Computed values

formula, symmetry, case, theory, remark, result
WAl4, "Cm, #8", "r2SCAN structure, axes c < a < b", r2SCAN + Boltzmann transport with a constant mean free path, this method missed its lab check; the mean Hall coefficient's sign depends on the scattering that is assumed; so anisotropic that a polycrystal's value can lie far from the mean, ordinary weak-field Hall coefficient at 295 K (negative if electron-like) (averaged over directions) 4.41 ×10⁻¹⁰ m³/C
reaction Ru(C2H5)Cp(CO)2* → Ru(CH3CH)Cp(CO)2* + H* on Ru(0001) precovered with 3.1 C2H5 per nm², -, 1.59 nm² cell, r2SCAN+rVV10//rev-vdW-DF2, "the same calculation in rev-vdW-DF2 missed its lab check on clean surfaces' barriers; the barrier may be too high, as the path starts above the reactants' lowest state", "activation barrier from the adsorbed reactant 0.78 eV; energy of the transition state relative to the gas-phase reactant -2.46 eV; energy of the transition state less that on the clean surface, both relative to the gas 0.60 eV"
AlI3 adsorbed on the clean Cu(111) surface, -, "coverage 1.14 per nm², intact", r2SCAN+rVV10, "partly dissociated, with a bond stretched by over 18%", net Bader charge on the adsorbate 0.14 e; work function change on adsorption -0.08 eV
methylated a-SiO2 (SiOCH model) with 2.8 Si-CH3 and 1.4 OH per nm², -, "reaction O-H* + AlHMe2 → O-AlHMe* + CH4 (AlHMe2 = hydridodimethylaluminium), 1.45 nm² cell, gas at 10 Pa", transition-state theory on rev-vdW-DF2//r2SCAN+rVV10, this method missed its lab check on sticking probabilities; one patch of a glass that a learned potential made; the slab may have a lower form; with estimated vibrations, "log10 of the net rate per site in s⁻¹, ignoring competing reactions (150 °C) 4.4; log10 of the net rate per site in s⁻¹, ignoring competing reactions (250 °C) 3.8; log10 of the net rate per site in s⁻¹, ignoring competing reactions (350 °C) 3.1; log10 of the net rate per site in s⁻¹, ignoring competing reactions (450 °C) 2.6"
interstitial H in amorphous In-Ga-O with an In/Ga atomic ratio of 1/5, -, "Fermi level at the conduction band minimum, against ½H2", DFT-r2SCAN, "a learned potential made the glass; the activation energy is too high, to judge by measurements", standard deviation over samples of the lowest formation energy plus long-range migration barrier (charge +1) 0.10 eV
otherwise H-covered 4H-SiC(0001) with bilayer steps, -, "reaction Br* + H* → HBr(g) (recombinative desorption) at an atom of a step's edge and a top atom bonded to it (C-Br and Si-H), 2.62 nm² cell", r2SCAN+rVV10, not checked against measurements, reaction energy (to the separated products) 1.95 eV
pair of neutral Nb and Xe atoms in vacuum, -, "lowest electronic state found, head-on collision, by centre-of-mass energy", scalar-relativistic CCSD(T), not checked against measurements, distance of closest approach (at 1000 eV) 0.711 Å; distance of closest approach (at 3000 eV) 0.508 Å
the gas-phase dissociation MoF3(NH2) → MoF3 + NH2, -, -, CCSD(T)//ωB97X-D3(BJ), not checked against measurements, bond dissociation energy at 0 K 2.87 eV
(411) twin boundary in rutile TiO2, -, -, DFT-r2SCAN, "from thin grains and few k-points, so it can be tenths of an eV off; the two grains' band edges are offset, which narrows the gap; may depend on the cell's size; a lower structure may exist; the boundary is a wide layer", highest occupied level relative to the bulk valence band maximum -0.24 eV; lowest empty level relative to the bulk conduction band minimum 0.13 eV
scission of surface-bound Mo(CO)6 into surface-bound Mo(CO)5 and CO on Mo(110), -, -, rev-vdW-DF2, this method puts whole depositions too far uphill, reaction energy (each species adsorbed separately) -1.20 eV
reaction Cu(CH3N(CH3)CH2CH(CH2)O)(dmap)* → Cu(dmap)* + CH3N(CH3)CH2CH(CH2)O* on Al-terminated θ-CuAl2(001), -, dmap: 1-dimethylamino-2-propoxide, RPBE//rev-vdW-DF2, "a bond is so stretched that an adsorbate may be little more than its pieces; the barrier may be too low, as DFT didn't follow the whole path; the top lies below the separated reactants or products", activation barrier from the adsorbed reactant -0.09 eV
ruthenium monosilicide, "Pm-3m, #221", "Si self-interstitial (Si_i), Si-Si dumbbell on Si's site, oriented about ⟨02-1⟩", RPBE + dilute-defect thermodynamics, not checked against measurements, effective (Arrhenius) formation energy at 300 °C (stoichiometric crystal) 5.93 eV; effective (Arrhenius) formation energy at 300 °C (0.2 at.% excess Ru) 6.59 eV; effective (Arrhenius) formation energy at 300 °C (0.2 at.% excess Si) 5.26 eV